Relaxed structures from a DFT study of these cases:
- the reaction YCl3* + pyridine(g) → YCl3(py)* (py = pyridine) at a top Y atom (originally bonded to 5 O) on bare bixbyite Y2O3(111)
- the reaction YCl3(py)* + 3 H* (on O) → Y vacancy holding 3 H + YCl3(py)(g) (py = pyridine) at a top Y atom (originally bonded to 5 O) on bare bixbyite Y2O3(111)
- the reaction Y* + 3 HCl(g) + pyridine(g) → Y vacancy holding 3 H + YCl3(py)(g) (py = pyridine) at a top Y atom (originally bonded to 5 O) on bare bixbyite Y2O3(111)
- the etch reaction 1/2 Y2O3(s) + 3 HCl(g) + pyridine(g) → YCl3(py)(g) + 1.5 H2O(g) (py = pyridine) of bulk Y2O3 (Ia-3)
- a top Y atom (originally bonded to 5 O) carrying 3 Cl (the surface has 3 H on its O atoms) on bare bixbyite Y2O3(111)
- a top Y atom (originally bonded to 5 O) carrying 3 Cl and 1 py (the surface has 3 H on its O atoms; py = pyridine) on bare bixbyite Y2O3(111)

They can include metastable forms and reference structures, such as a clean host or a free molecule. Learned potentials proposed many of the starting structures, and made any amorphous part.

A slab (C5Cl3H8NO72Y48), relaxed in r2SCAN+rVV10 with the first 40 atoms held:
137
Lattice="14.9658 0 0 -7.4829 12.9608 0 0 0 27.5" pbc="T T F"
O -0.028 6.558 6
O -1.793 9.699 6
O 1.81 9.658 6
O 3.585 6.307 6.317
O -3.818 6.697 6.316
O 0.222 12.912 6.317
O 9.199 3.11 6.449
O 7.665 6.412 6.45
O 10.955 0.029 6.457
O 5.573 3.434 6.451
O 2.027 3.454 6.459
O 9.457 9.473 6.458
Y -0.003 8.639 6.75
Y 7.278 2.026 6.811
Y 9.565 5.29 6.811
Y 5.596 5.64 6.811
Y -1.866 5.791 6.893
Y 3.394 8.45 6.894
Y -1.538 11.675 6.894
Y 11.103 2.109 7.04
Y 3.754 2.286 7.041
Y 1.62 5.534 7.039
Y 7.582 8.562 7.041
Y -3.504 8.785 7.039
Y 1.873 11.597 7.039
Y 0.318 2.337 7.259
Y -5.621 11.512 7.259
Y 5.294 12.068 7.259
O 1.976 0.774 7.368
O 13.301 1.325 7.368
O 7.161 10.857 7.368
O 5.379 0.816 7.641
O 11.563 4.25 7.64
O 5.496 7.889 7.642
O -0.355 4.382 7.806
O 3.86 10.463 7.805
O -3.515 11.071 7.805
O -1.696 7.598 8.076
O 1.743 7.694 8.076
O -0.058 10.624 8.076
O 5.634 5.282 8.944
O 7.615 2.299 9.012
O 9.22 5.339 9.002
O 3.634 2.458 9.209
O 7.811 8.555 9.213
O 10.941 1.993 9.263
O 2.005 5.106 9.331
O 0.259 2.07 9.435
O -4.052 8.633 9.359
O -5.814 11.675 9.439
O 2.029 12.139 9.373
O 5.509 12.151 9.446
Y 5.588 1.299 9.831
Y 11.156 4.278 9.751
Y 5.781 7.473 9.827
Y 2.124 0.889 9.883
Y 13.112 1.385 9.861
Y 7.34 4.381 9.894
Y 7.197 10.645 9.854
Y 0.035 4.283 10.019
Y -3.75 10.779 10.013
Y 3.729 10.781 10.024
Y 3.918 4.463 10.197
Y 1.831 7.239 10.218
Y 9.387 7.275 10.238
Y -2.06 7.74 10.216
Y 0.248 10.873 10.241
Y 9.104 1.087 10.256
O -0.246 6.421 10.611
O 1.976 9.466 10.587
O -1.741 9.928 10.622
O 4.029 0 10.707
O 12.945 3.489 10.685
O 5.445 9.463 10.68
O 7.163 0.028 10.855
O -3.579 6.217 10.851
O 3.931 6.684 10.858
O 5.798 3.217 11.024
O 7.312 6.347 11.021
Cl 9.307 3.857 11.724
O 13.204 0.939 12.003
O 1.649 1.101 12.037
O 7.6 10.871 11.987
O 0.26 4.057 12.22
O -4.055 10.525 12.163
O 3.646 11.099 12.224
O 3.414 4.248 12.275
O 9.509 0.856 12.394
O 9.465 7.615 12.397
O 1.631 7.398 12.526
O -1.762 7.78 12.564
O 0.214 10.626 12.611
Y 2.162 9.546 12.814
Y -1.749 3.098 12.945
Y -0.164 6.151 12.858
Y -2.015 9.99 12.882
Y 5.605 9.911 12.987
Y -4.003 12.825 13.007
Y 3.631 6.398 13.119
Y -3.559 6.686 13.116
Y -0.081 12.836 13.099
Y 5.416 3.281 13.199
Y 7.51 6.638 13.202
Y 7.52 12.802 13.15
Y 11.566 0.043 13.268
Y 1.93 3.003 13.275
Y 9.171 9.789 13.306
O -2.069 5.168 13.573
O 5.675 5.457 13.595
O 3.991 8.514 13.551
O -2.027 12.071 13.586
O 7.208 2.041 13.748
O 3.804 1.943 13.788
O 7.243 8.633 13.752
O 11.489 2.165 14.008
Y 9.355 2.435 14.003
O 5.75 11.847 14.023
O -5.691 11.866 14.053
O -0.052 2.03 14.263
O -3.745 8.769 14.34
O 1.809 5.207 14.361
Cl 9.394 5.262 14.75
Cl 1.905 12.324 15.058
H -0.274 1.942 15.194
H 1.728 5.321 15.312
H -3.648 8.803 15.296
H 7.109 1.908 16.352
N 9.113 2.346 16.456
H 11.114 2.744 16.704
C 7.942 2.055 17.033
C 10.19 2.522 17.23
C 7.803 1.931 18.405
C 10.137 2.413 18.609
H 6.837 1.691 18.829
C 8.921 2.112 19.207
H 11.034 2.556 19.197
H 8.847 2.018 20.283

A slab (C5Cl3H8NO72Y48), relaxed in r2SCAN+rVV10 with the first 40 atoms held:
137
Lattice="14.9658 0 0 -7.4829 12.9608 0 0 0 27.5" pbc="T T F"
O -0.028 6.558 6
O -1.793 9.699 6
O 1.81 9.658 6
O 3.585 6.307 6.317
O -3.818 6.697 6.316
O 0.222 12.912 6.317
O 9.199 3.11 6.449
O 7.665 6.412 6.45
O 10.955 0.029 6.457
O 5.573 3.434 6.451
O 2.027 3.454 6.459
O 9.457 9.473 6.458
Y -0.003 8.639 6.75
Y 7.278 2.026 6.811
Y 9.565 5.29 6.811
Y 5.596 5.64 6.811
Y -1.866 5.791 6.893
Y 3.394 8.45 6.894
Y -1.538 11.675 6.894
Y 11.103 2.109 7.04
Y 3.754 2.286 7.041
Y 1.62 5.534 7.039
Y 7.582 8.562 7.041
Y -3.504 8.785 7.039
Y 1.873 11.597 7.039
Y 0.318 2.337 7.259
Y -5.621 11.512 7.259
Y 5.294 12.068 7.259
O 1.976 0.774 7.368
O 13.301 1.325 7.368
O 7.161 10.857 7.368
O 5.379 0.816 7.641
O 11.563 4.25 7.64
O 5.496 7.889 7.642
O -0.355 4.382 7.806
O 3.86 10.463 7.805
O -3.515 11.071 7.805
O -1.696 7.598 8.076
O 1.743 7.694 8.076
O -0.058 10.624 8.076
O 5.635 5.282 8.944
O 7.614 2.299 9.012
O 9.22 5.339 9.003
O 3.633 2.457 9.209
O 7.811 8.555 9.214
O 10.941 1.993 9.262
O 2.005 5.106 9.33
O 0.259 2.07 9.434
O -4.051 8.633 9.36
O -5.814 11.675 9.44
O 2.029 12.138 9.372
O 5.509 12.151 9.446
Y 5.587 1.3 9.83
Y 11.155 4.277 9.752
Y 5.781 7.473 9.828
Y 2.124 0.889 9.883
Y 13.112 1.386 9.86
Y 7.341 4.381 9.896
Y 7.197 10.645 9.855
Y 0.035 4.283 10.019
Y -3.749 10.779 10.013
Y 3.729 10.782 10.025
Y 3.918 4.463 10.196
Y 1.832 7.236 10.216
Y 9.388 7.275 10.238
Y -2.059 7.74 10.216
Y 0.248 10.874 10.241
Y 9.104 1.087 10.254
O -0.246 6.42 10.61
O 1.976 9.464 10.585
O -1.739 9.929 10.625
O 4.028 0 10.707
O 12.945 3.489 10.683
O 5.444 9.463 10.681
O 7.162 0.027 10.853
O -3.578 6.217 10.851
O 3.932 6.684 10.857
O 5.796 3.217 11.023
O 7.313 6.347 11.021
Cl 9.307 3.849 11.727
O 13.205 0.939 12.002
O 1.648 1.101 12.037
O 7.599 10.872 11.987
O 0.261 4.058 12.219
O -4.054 10.525 12.163
O 3.642 11.098 12.227
O 3.412 4.248 12.274
O 9.51 0.852 12.388
O 9.465 7.617 12.396
O 1.632 7.394 12.523
O -1.761 7.78 12.564
O 0.22 10.628 12.62
Y 2.162 9.537 12.806
Y -1.75 3.099 12.943
Y -0.165 6.15 12.857
Y -2.015 9.991 12.884
Y 5.604 9.912 12.989
Y -4.004 12.826 13.007
Y 3.633 6.395 13.118
Y -3.559 6.686 13.116
Y -0.083 12.841 13.097
Y 5.415 3.281 13.197
Y 7.511 6.639 13.202
Y 7.519 12.802 13.151
Y 11.566 0.047 13.265
Y 1.929 3.003 13.275
Y 9.17 9.791 13.306
O -2.068 5.169 13.573
O 5.676 5.458 13.594
O 3.991 8.512 13.552
O -2.028 12.072 13.584
O 7.206 2.044 13.739
O 3.803 1.943 13.787
O 7.242 8.634 13.752
O 11.489 2.169 14.002
Y 9.354 2.423 14.015
O 5.748 11.848 14.023
O -5.691 11.866 14.053
O -0.053 2.031 14.262
O -3.743 8.771 14.34
O 1.809 5.206 14.362
Cl 9.398 5.266 14.746
Cl 1.897 12.426 15.086
H -0.276 1.944 15.193
H 1.728 5.319 15.313
H -3.647 8.804 15.296
H 7.092 1.938 16.358
N 9.086 2.422 16.47
H 11.074 2.875 16.73
C 7.911 2.134 17.043
C 10.146 2.657 17.25
C 7.753 2.076 18.418
C 10.073 2.615 18.633
H 6.785 1.838 18.839
C 8.854 2.321 19.226
H 10.957 2.808 19.226
H 8.764 2.278 20.305
